Simulation summary

[rev-vdW-DF2] the reaction MoOCl* → MoO* + Cl* on Si-terminated Mo3Si(110) (remark: this method missed its lab check): forward barrier Ea,fwd, referenced to the adsorbed reactant = 0.87 eV
[r2SCAN+rVV10//rev-vdW-DF2] reaction CHCC* → CCC* + H* on Si-terminated ZrSi2(021) (axes c < a < b) (remark: the same calculation in rev-vdW-DF2 missed its lab check): forward barrier Ea,fwd, referenced to the adsorbed reactant = 1.49 eV
[RPBE//rev-vdW-DF2] reaction Mo(N(CH3)2)3* → Mo(N(CH3)2)2* + N(CH3)2* on Mo/N-terminated β-Mo2N(001) (remark: the program warned about an electronic state): forward barrier Ea,fwd, referenced to the adsorbed reactant = 0.87 eV
[r2SCAN+rVV10//rev-vdW-DF2] CH3CH2OH* dissociation to CH3CH2O* and H* on the PhEt-covered Ru(0001) surface (1.3 PhEt/nm²), 1.59 nm² cell, PhEt: ethylbenzene (remark: the same calculation in rev-vdW-DF2 missed its lab check on clean surfaces' barriers): forward barrier Ea,fwd, referenced to the adsorbed reactant = 0.72 eV, reverse reaction barrier with respect to separately adsorbed products = 1.46 eV
[rev-vdW-DF2] surface dissociation step AlH(CH3)Cl* + * → AlH(CH3)* + Cl* on Al/Co-terminated CoAl(110) (remark: this method missed its lab check): forward barrier Ea,fwd, referenced to the adsorbed reactant = 0.06 eV, transition-state energy referenced to the vapour-phase reactant = -2.67 eV
[RPBE//rev-vdW-DF2] the reaction Ta(N(CH3)2)3(NH3)* → Ta(N(CH3)2)2(NH3)* + N(CH3)2* on N-terminated ε-TaN(10-11): forward barrier Ea,fwd, referenced to the adsorbed reactant = 0.38 eV
[RPBE//rev-vdW-DF2] splitting of CCCHCO* into co-products CHCO* and C2* on the (110) face of molybdenum: forward barrier Ea,fwd, referenced to the adsorbed reactant = 0.75 eV
[RPBE//rev-vdW-DF2] the reaction Al(C2H5)(CH3)* → Al(C2H5)* + CH3* on Al-terminated Al3Ta(110) (remark: the saddle has no imaginary mode on a rigid slab): forward barrier Ea,fwd, referenced to the adsorbed reactant = 0.32 eV
[r2SCAN+rVV10//rev-vdW-DF2] CH2CH* dissociation to C2H2* + H* at the (111) surface of rhodium (remark: the same calculation in rev-vdW-DF2 missed its lab check; the slab's lower magnetic state isn't used): forward barrier Ea,fwd, referenced to the adsorbed reactant = 0.21 eV
[r2SCAN+rVV10//rev-vdW-DF2] AlH3I(ads) → AlH2I(ads) + H(ads) on Al-terminated Al3Ti(110) (remark: the same calculation in rev-vdW-DF2 missed its lab check): forward barrier Ea,fwd, referenced to the adsorbed reactant = 0.14 eV
[r2SCAN+rVV10//rev-vdW-DF2] dissociation of adsorbed CH2NH2 into adsorbed CH2NH and adsorbed H on the Ru/Si-terminated (110) surface of CsCl-type RuSi (remark: the same calculation in rev-vdW-DF2 missed its lab check): forward barrier Ea,fwd, referenced to the adsorbed reactant = 1.42 eV
[r2SCAN+rVV10//rev-vdW-DF2] surface dissociation step CH3CH(CH2)NC(CH2)N* + * → CH3C(CH2)NC(CH2)N* + H* on Ni/Si-terminated NiSi(111) (remark: the same calculation in rev-vdW-DF2 missed its lab check; a much lower path may exist): forward barrier Ea,fwd, referenced to the adsorbed reactant = 1.43 eV
[RPBE//rev-vdW-DF2] surface reaction SiN_ad → N_ad + Si_ad on the Al termination of γ-TiAl(110): forward barrier Ea,fwd, referenced to the adsorbed reactant = 0.33 eV
[rev-vdW-DF2] elementary step SiFCH3* → SiCH3* + F* on the Ni-terminated (100) surface of δ-Ni2Si (axes b < a < c) (remark: this method missed its lab check): forward barrier Ea,fwd, referenced to the adsorbed reactant = 0.80 eV
[r2SCAN+rVV10//rev-vdW-DF2] reaction Al(hfac)(CH3)2* → Al(hfac)(CH3)* + CH3* on Al-terminated θ-CuAl2(001), hfac: hexafluoroacetylacetonate (remark: the same calculation in rev-vdW-DF2 missed its lab check; the barrier may be too low, as DFT didn't follow the whole path): forward barrier Ea,fwd, referenced to the adsorbed reactant = 0.30 eV, transition-state energy referenced to the vapour-phase reactant = -2.31 eV
[r2SCAN+rVV10//rev-vdW-DF2] SiH2CH3(a) → CH3(a) + SiH2(a) at the Si-terminated MoSi2(112) surface, tetragonal polymorph (remark: the same calculation in rev-vdW-DF2 missed its lab check; only an estimate, as no saddle converged): forward barrier Ea,fwd, referenced to the adsorbed reactant = 0.89 eV